DFT results

At the DFT-PBEsol level, Ru<sub>2</sub>Cu (P-6m2, no. 187) shows a net magnetization of 0.07 μ_B/atom.
At the LAK level, rutile VO<sub>2</sub> (ε_[110] = +2%, uniaxial) shows a net magnetization of 0.33 μ_B/atom.
According to DFT (LDA), AlB2-type MnB2 (P6/mmm) (+1.5% uniaxial strain along [1-100]) has a net magnetization of 0.00 μ_B/atom. Experiment gives unstrained MnB2 (AlB2 type, P6/mmm) a saturation moment per atom of 0.0633 μB.
At the r²SCAN+SOC level, Ni<sub>8</sub>Sn (I4/mmm, no. 139) shows a net magnetization of 0.44 μ_B/atom.
According to TM, SrCu<sub>3</sub>O<sub>4</sub> (Cmmm, no. 65) (ε_[010] = -1%, uniaxial) has a net magnetization of 0.00 μ_B/atom.
At the PBEsol+SOC level, Eu<sub>2</sub>FeH<sub>6</sub> (Fm-3m, no. 225) shows a net magnetization of 1.55 μ_B/atom.
At the DFT (LDA) level, VTl<sub>2</sub>F<sub>4</sub> (I4/mmm, no. 139) (under biaxial strain of +2.4% in the (001) plane) shows a net magnetization of 0.42 μ_B/atom.
According to TM, ReWCr10 (C2/m) (remark: doubtful: the run may have ended in a false, metastable or unconverged electronic or spin state) has a net magnetization of 0.00 μ_B/atom.
At the DFT (r2SCAN) level, MnCoNi4 (Pmmm) shows a net magnetization of 1.35 μ_B/atom.
At the DFT (r2SCAN) level, MnAu<sub>2</sub> (Immm, no. 71) (lattice parameters set to MnPt<sub>2</sub> values) shows a net magnetization of 1.38 μ_B/atom. In the lab, unstrained MnAu2 (tetragonal, I4/mmm) shows a saturation moment per atom of 1.13 μB (in a saturating field, field-induced ferromagnetic state, fields up to 300 kOe, pulsed-field magnetization).
At the r²SCAN+D3(BJ) level, FeTaSe3 (P21/m) (remark: not the ground state) shows a net magnetization of 0.58 μ_B/atom.
At the hybrid DFT (HSE06) level, Mn<sub>3</sub>Co<sub>4</sub>Ge (I4/mmm, no. 139) (under biaxial strain of +0.8% in the (100) plane) shows a net magnetization of 2.23 μ_B/atom.
According to DFT (r2SCAN), Ag<sub>2</sub>CoSiO<sub>4</sub> (I-42m, no. 121) has a net magnetization of 0.38 μ_B/atom.
According to N12-SX, MnFeSe<sub>2</sub> (P-4m2, no. 115) (lattice parameters set to MnFeS<sub>2</sub> values) (remark: doubtful) has a net magnetization of 0.25 μ_B/atom.
According to DFT-PBEsol, Gd<sub>3</sub>KNa<sub>2</sub>S<sub>6</sub> (C2/m, no. 12) has a net magnetization of 1.75 μ_B/atom.
At the PBEsol+U level, NdTaSbO (P4/nmm, no. 129) shows a net magnetization of 0.74 μ_B/atom.
At the WC+SOC level, FeGa (Pm-3m, no. 221) (lattice parameters set to FeAl values) shows a net magnetization of 0.33 μ_B/atom.
At the PBEsol+SOC level, Ca3MnC4 (calcium manganese carbide) (C2/m) shows a net magnetization of 0.25 μ_B/atom.
According to DFT (LDA), Fe3Ge (Pm-3m) (-3% uniaxial strain along [111], other dimensions held) has a net magnetization of 1.52 μ_B/atom. Experimentally, unstrained Fe3Ge (cubic L1_2 (ε1), Pm-3m) has a saturation moment per atom of 1.65 μB (0 K).
According to hybrid DFT (HSE06), YCo<sub>2</sub>Ni<sub>2</sub>Sn (Cmmm, no. 65) has a net magnetization of 0.73 μ_B/atom.
According to EV93, K<sub>4</sub>CuP<sub>2</sub>S<sub>8</sub> (P-1, no. 2) has a net magnetization of 0.07 μ_B/atom.
At the vdW-DF-cx level, Sc<sub>5</sub>Co<sub>4</sub>Ni (P4/mmm, no. 123) shows a net magnetization of 0.08 μ_B/atom.
According to hybrid DFT (HSE06), Pb<sub>2</sub>Fe<sub>2</sub>OS<sub>2</sub>F<sub>2</sub> (I4/mmm, no. 139) (P = 4 GPa) has a net magnetization of 0.89 μ_B/atom.
According to DFT-PBEsol, Y<sub>3</sub>Fe<sub>2</sub>Zn (P4/mmm, no. 123) has a net magnetization of 0.42 μ_B/atom.
At the MS-B86bl level, SrCaIr<sub>2</sub>Fe<sub>2</sub>Sn<sub>4</sub> (C222, no. 21) (remark: not the ground state) shows a net magnetization of 0.52 μ_B/atom.
At the DFT (r2SCAN) level, CaMoAsO<sub>6</sub> (P312, no. 149) shows a net magnetization of 0.11 μ_B/atom.
At the vdW-DF level, V<sub>2</sub>MnRu<sub>3</sub> (P4/mmm, no. 123) (remark: not the ground state) shows a net magnetization of 0.72 μ_B/atom.
At the DFT-PBEsol level, Ba<sub>2</sub>SrNiO<sub>4</sub> (C2/c, no. 15) shows a net magnetization of 0.25 μ_B/atom.
According to hybrid DFT (HSE06), VPd<sub>3</sub>Au<sub>2</sub> (Cmmm, no. 65) (lattice parameters set to TiPd<sub>3</sub>Au<sub>2</sub> values) (remark: doubtful: the cell isn't fully relaxed) has a net magnetization of 0.45 μ_B/atom.
According to r²SCAN+rVV10, CrCu<sub>5</sub> (Cmmm, no. 65) (remark: not the ground state) has a net magnetization of 0.67 μ_B/atom.
At the hybrid DFT (HSE06) level, Hg<sub>2</sub>MnZnS<sub>2</sub>Se<sub>2</sub> (P1, no. 1) shows a net magnetization of 0.00 μ_B/atom.
According to DFT (LDA), Ba2TiFeO6 (Fm-3m) has a net magnetization of 0.36 μ_B/atom.